* product complex for the gas-phase protonolysis reaction RuF5 + HI → RuF4I + HF, quartet spin state: PW6B95-D3(BJ)//ωB97X-D3(BJ) (remark: not checked against measurements) ΔH(298 K) relative to separated reactants -143.9 kJ/mol
* pre-reaction complex of the gas-phase ligand exchange SnH3Cl + BH3 → SnH4 + BH2Cl, singlet spin state: PW6B95-D3(BJ)//ωB97X-D3(BJ) (remark: not checked against measurements) ΔH(298 K) relative to separated reactants -68.6 kJ/mol
* reactant complex of the gas-phase reaction MoH2Cp2 + Si(CH3)(OSiH3)3 → MoH2(CH3)Cp + Si(OSiH3)3(cyclo[CHCHCHCHCH]), singlet; second reactant: a molecular model of a methyl; surface modeled: a low-k organosilicate: ωB97M-V//ωB97X-D3(BJ) (remark: not checked against measurements) ΔH(298 K) relative to separated reactants -29.5 kJ/mol
* reactant-side complex (gas-phase protolysis, Al(CH3)F2 + HF → AlF3 + CH4), singlet spin state: PW6B95-D3(BJ)//ωB97X-D3(BJ) (remark: not checked against measurements) ΔH(298 K) relative to separated reactants -53.0 kJ/mol